DFT results

Sr2PtH4 in I4/mmm, (001) plane strained biaxially by +2%; SevenNet-l3i5 (machine-learned potential); strain energy: 3.106 meV/atom; average in-plane normal stress (+ tensile, − compressive): 1.597 GPa